- tetragonal Ba<sub>2</sub>PbZrO<sub>6</sub> (P4/mmm, tetragonal): DFT (PBE) (remark: doubtful: it includes the strain energy of another functional's geometry) enthalpy of formation -2.48 eV/atom
- monoclinic MnFe<sub>2</sub>CoPt<sub>2</sub> (P2/m, monoclinic): DFT (PBE) (remark: doubtful) enthalpy of formation -0.12 eV/atom
- tetragonal La<sub>3</sub>RuAl<sub>2</sub>O<sub>9</sub> (P4/mmm, tetragonal): DFT (PBEsol) (remark: doubtful: it includes the strain energy of another functional's geometry) enthalpy of formation -3.05 eV/atom
- hexagonal zinc silicon nitride (P-6m2, hexagonal): PET-OMAD-S (machine-learned potential) (remark: doubtful: it includes the strain energy of another functional's geometry) enthalpy of formation 0.30 eV/atom
- monoclinic Si<sub>8</sub>CGe<sub>7</sub> (C2, monoclinic): DFT (r2SCAN) enthalpy of formation 0.08 eV/atom
- Pb2ZrSnO6 (P4mm): DFT (PBE) enthalpy of formation -1.94 eV/atom
- monoclinic C<sub>3</sub>Si<sub>5</sub> (Pm, monoclinic): DFT (PBE) enthalpy of formation 0.25 eV/atom
- orthorhombic ScB<sub>3</sub>P<sub>4</sub> (Amm2, orthorhombic): rVV10 enthalpy of formation 0.20 eV/atom